According to RPBE//rev-vdW-DF2, breakdown of Ru(PF3)5* into Ru(PF3)4* and PF3* on an Ru(0001) surface carrying a preadsorbed O layer of 5.0 atoms per nm² (surface cell area 1.59 nm²) (remark: the barrier may be too high, as the path starts above the reactants' lowest state; further bonds break past the saddle; the reactant is unbound in this method, so this means little) has an E_a from the adsorbed reactant of 3.24 eV.
At the RPBE//rev-vdW-DF2 level, the reaction Cu(iPr-amd)* → Cu* + iPr-amd* on Al-terminated θ-CuAl2(001) precovered with 2.7 CH3CH(CH2)CH3 per nm² (1.83 nm² cell, iPr-amd: N,N'-diisopropylacetamidinate) (remark: the surface itself rearranges; the layer rearranges into a lower form than its reference; counts from the reactant's rearranged layer; the search may have missed a lower arrangement of the layer) shows an E_a from the adsorbed reactant of 1.02 eV.
According to r2SCAN+rVV10//rev-vdW-DF2, PH* → H* + P* on Rh(100) (remark: the same calculation in rev-vdW-DF2 missed its lab check; the saddle is mainly another motion than the bond's breaking) has an E_a from the adsorbed reactant of 0.63 eV.
According to r2SCAN+rVV10//rev-vdW-DF2, the reaction Ir(CH2CHCHCH2)(Cp)* → Ir(CH2CHCCH2)(Cp)* + H* on Ir(111) precovered with 5.6 NH per nm² (1.61 nm² cell) (remark: the same calculation in rev-vdW-DF2 missed its lab check on clean surfaces' barriers; the layer rearranges into a lower form than its reference; the layer has a lower arrangement that the search missed; counts from the reactant's rearranged layer; the top may be too high, as its layer is in a higher form than the reactant's; the search may have missed a lower arrangement of the layer) has an E_a from the adsorbed reactant of 0.97 eV.
At the RPBE//rev-vdW-DF2 level, the elementary step Si2H6_ad → 2 SiH3_ad on Mo(321) with a Br precoverage of 6.3 × 10¹⁴ atoms/cm² (surface cell area 1.11 nm²) (remark: an adsorbed state may be short-lived; it may split as it lands; the barrier may be far too high, as the path may not begin at the reactant's lowest pose; the layer rearranges into a higher form than its reference, and a lower one may exist; only an estimate, as no saddle converged; the reactant is unbound in this method, so this means little) shows an E_a from the adsorbed reactant of 0.62 eV.
According to r2SCAN+rVV10//rev-vdW-DF2, Al–F scission in adsorbed Al(N(CH3)2)2F yielding surface-bound Al(N(CH3)2)2 and F fragments on Al/Ru-terminated RuAl(110) (remark: the same calculation in rev-vdW-DF2 missed its lab check; the slab's lower magnetic state isn't used) has an E_a from the adsorbed reactant of 1.51 eV and an apparent activation barrier, referenced to the gas-phase reactant of -1.75 eV.
According to rev-vdW-DF2, the elementary step AlHI* → AlH* + I* on the Al/Cu-terminated η2-CuAl(001) surface, with cell axes ordered b < c < a (remark: this method missed its lab check) has an E_a from the adsorbed reactant of 0.26 eV.
According to optB88-vdW//rev-vdW-DF2, the reaction CH3CHCHC* → CH3CCHC* + H* on Co/Si-terminated CoSi2(110) (remark: the same calculation in rev-vdW-DF2 missed its lab check) has an E_a from the adsorbed reactant of 0.49 eV.